Simulation summary

Formula, Symmetry, System, Functional, Remark, E_form [eV]
Au4AgCu2Sn5, P3m1, "neutral Sn vacancy (site 2 of 5), 36-atom cell, from the pure elements", MACE-MPA-0 (machine-learned potential), -, 1.04
In4CuAg, Fmmm, "neutral vacant Cu site (Va_{Cu}), 24-atom supercell, referenced to the pure elements", GGA-PBEsol, -, 0.36
PdIrHfSc, F-43m, "neutral Hf-on-Ir antisite defect (Hf_{Ir}), 32-atom supercell, referenced to the pure elements", PET-MAD-S 1.6 (machine-learned potential), -, 3.22
Li6PO5Br, F-43m, "neutral Br vacancy, 52-atom cell, from the pure elements", HSE, doubtful: it includes the strain energy of another functional's geometry, 4.37
Al2Ga3ScN6, R3, "neutral vacant Al site (Va_{Al}) (site 1 of 2), 48-atom supercell, referenced to the pure elements", LDA, doubtful: it includes the strain energy of another functional's geometry, 9.70
Al2ZnNi5, Cmmm, "neutral vacant Zn site (Va_{Zn}), 32-atom supercell, referenced to the pure elements", GGA-PBEsol, -, 2.18
GaInNb4B2, P-6m2, "neutral vacant B site (Va_{B}), 32-atom supercell, referenced to the pure elements", GGA-PBEsol, -, 3.22
Al3Ga3PAs5, Pm, "neutral vacant As site (Va_{As}) (site 5 of 5), 24-atom supercell, referenced to the pure elements", PET-OMAD-S (machine-learned potential), -, 3.09
In6P4AsSb, P3m1, "neutral In vacancy (site 1 of 6), 36-atom cell, from the pure elements", rev-vdW-DF2, doubtful: it includes the strain energy of another functional's geometry, 3.76
VScO3, Pnma, "neutral interstitial F atom (F_{i}), 40-atom supercell, referenced to the pure elements", r²SCAN+rVV10, doubtful: it includes the strain energy of another functional's geometry, -1.73
Ga5AlAs2Sb4, Pm, "neutral Sb vacancy (site 3 of 4), 24-atom cell, from the pure elements", HSE, doubtful: it includes the strain energy of another functional's geometry, 3.07
Ga2In5As7, R3m, "neutral vacant As site (Va_{As}) (site 3 of 7), 42-atom supercell, referenced to the pure elements", TM, doubtful: it includes the strain energy of another functional's geometry, 2.29
K2TiRuO6, Fm-3m, "neutral Ru-on-Ti antisite, 40-atom cell, from the pure elements", GGA-PBEsol, -, 6.24
vacancy-ordered double perovskite ZrCs2Cl6, -, "neutral vacant Cs site (Va_{Cs}), 36-atom supercell, referenced to the pure elements", r²SCAN, -, 6.27
PtCoFe2, I-4m2, "neutral vacant Fe site (Va_{Fe}) (site 2 of 2), 36-atom supercell, referenced to the pure elements", PET-OMat-S (machine-learned potential), -, 1.46
Zn6S3SeTe2, Cm, "neutral vacant S site (Va_{S}) (site 1 of 3), 24-atom supercell, referenced to the pure elements", PET-OMat-S (machine-learned potential), -, 3.28